## Fm-3m HfO2(111)/P42/nmc ZrO2(101)
r2SCAN+rVV10 with HSE06 band edges results
VBO (HfO2 − ZrO2): 0.695 eV
CBO (HfO2 − ZrO2): 0.435 eV

## Cmcm CaAg(010) on top of Pnma Ru2Si(100)
r2SCAN+rVV10 results
work of separation: 2.79 J/m^2
smallest cross-interface atomic separation: 2.72 Å
contact potential difference Φ(CaAg) − Φ(Ru2Si): -1.64 eV

## I4/mmm Na2HgO2(001)/I-43d Sc4C3(100)
r2SCAN+rVV10 with HSE06 band edges results
VBO (Na2HgO2 − Sc4C3): -0.942 eV
CBO (Na2HgO2 − Sc4C3): 0.880 eV

## Ge/ZnSe1−xTex (x = 0.0625) heterojunction, pseudomorphic on GaAs(110)
HSE06 + SOC results
VBO (Ge − ZnSe0.9375Te0.0625): 1.39 eV
calculated band gap of Ge: 0.711 eV
calculated band gap of ZnSe0.9375Te0.0625: 2.19 eV